First-principles data

Compound & Symmetry & Case & Functional & Remark & Result \\
\hline
CaGe2O5 & P-1 & -2% biaxial strain in the (100) plane & DFT-r2SCAN & doubtful: two programs disagree under PBEsol & energy relative to the unstrained cell 8.899 meV/atom \\
Mg3N2 & P63/mmc & -2.25% biaxial strain in the (0001) plane & DFT-r2SCAN & - & energy relative to the unstrained cell 12.42 meV/atom; mean in-plane stress, positive in tension -7.405 GPa \\
Sr4SbTe2Cl & I4/mmm & -1.2% biaxial strain in the (100) plane & SevenNet-0+D3(BJ) (machine-learned potential) & - & energy relative to the unstrained cell 2.480 meV/atom; mean in-plane stress, positive in tension -0.973 GPa \\
RbCsTe & P4/nmm & (001)-plane biaxial strain: +3% & PBEsol+D3(BJ)-ATM & - & energy relative to the unstrained cell 5.729 meV/atom; mean in-plane stress, positive in tension 0.611 GPa \\
CuCo$_2$Ti$_3$ & P4/mmm & (001)-plane biaxial strain: +3% & EAM (force field) & - & energy relative to the unstrained cell 2.819 meV/atom; mean in-plane stress, positive in tension 1.369 GPa \\
La$_2$BaSe$_3$ & P$\bar{3}$m1 & [11$\bar{2}$0], [0001] shear strain component = +1.2% & PET-MAD-S 1.6 (machine-learned potential) & - & energy relative to the unstrained cell 0.670 meV/atom; shear stress 0.558 GPa \\
AlGaTeS & P3m1 & -2.4% biaxial strain parallel to (0001), zero out-of-plane strain & DFT (LDA) & - & energy relative to the unstrained cell 11.47 meV/atom; mean in-plane stress, positive in tension -3.168 GPa \\
Pt$_2$SnHfSe$_8$ & P2/m & -2.4% axial strain in the [100] direction & MACE-MPA-0+D3(BJ) (machine-learned potential) & - & energy relative to the unstrained cell 2.934 meV/atom; uniaxial stress, positive in tension -1.689 GPa \\
Co$_2$LuLaSi$_2$ & Imma & +2.4% axial strain in the [100] direction & PET-OMat-S (machine-learned potential) & doubtful: it relaxed to a cell whose proportions differ from the given one's by over 8% & energy relative to the unstrained cell 3.853 meV/atom; uniaxial stress, positive in tension 2.445 GPa \\
B8 BaO & - & -3% biaxial strain parallel to (11$\bar{2}$0), zero out-of-plane strain & rigid-ion Morse (force field) & - & energy relative to the unstrained cell 17.23 meV/atom; mean in-plane stress, positive in tension -4.684 GPa \\
α-PbO2-type GeO$_2$ & - & +1.5% biaxial strain parallel to (001), zero out-of-plane strain & PET-MAD-S 1.6+D3(BJ) (machine-learned potential) & - & energy relative to the unstrained cell 7.034 meV/atom; mean in-plane stress, positive in tension 7.958 GPa \\
AuTlI$_2$ & C2/m & -1% axial strain in the [001] direction & SCAN+rVV10 & - & energy relative to the unstrained cell -0.300 meV/atom; uniaxial stress, positive in tension 0.058 GPa \\